Calculations on Na₂TlPSe₄ in No. 121 (same cell size and shape as Na₂TlPS₄) with DSH yield a computed minimum direct band gap of 3.066 eV.
Calculations on RhCu4Al5 in C2/m (+3% biaxial strain in the (010) plane) with r2SCAN yield a unit cell dimension a of 12.45 Å, a b lattice parameter of 3.955 Å, a unit-cell parameter c of 6.997 Å, a calculated density of 5.643 g/cm^3, a ⟨d_NN⟩ of 2.500 Å and a shortest Cu–X distance (X in the first shell) of 2.466 Å.
Calculations on In2O3 in C2/m (at 15 GPa) with r2SCAN yield a conduction-band effective mass of 0.19 m_0. As measured, In2O3 (Ia-3) at ambient pressure has an electron mass of 0.3 m_e (crystalline).
With PBEsol, we obtain for TiW₂NiSi₄ in No. 6 a unit cell dimension a of 4.794 Å, a b lattice parameter of 4.075 Å, a unit-cell parameter c of 5.651 Å, a calculated density of 9.004 g/cm^3, a ⟨d_NN⟩ of 2.401 Å and a β (conventional cell) of 101.5 deg.
Calculations on LiCd₂AlSe₄ in No. 82 with rSCAN yield a conduction-band effective mass of 0.19 m_0.
Calculations on SrCu₂O₃ in No. 59 (ε_[001] = -3%, uniaxial) with BLYP yield a density of electronic states g(E) within roughly 0.4 eV on either side of the Fermi level of 0.340 states/eV per atom, an E_strained − E_unstrained of 3.940 meV atom⁻¹ and a stress along the uniaxial loading direction (positive for tension) of -3.000 GPa.
Calculations on LaCdIn₂Al₄ in No. 123 (uniaxially strained by +3% along [110], zero transverse strain) with mBEEF yield a density of electronic states g(E) within roughly 0.2 eV on either side of the Fermi level of 0.355 states/eV per atom, an E_strained − E_unstrained of 4.400 meV atom⁻¹ and a stress along the uniaxial loading direction (positive for tension) of 2.148 GPa.
Calculations on Ba2SrAl2SnO9 in P-3m1 (+1.5% biaxial strain in the (0001) plane) with PBEsol yield an atomic volume of 12.5 Å³ per atom.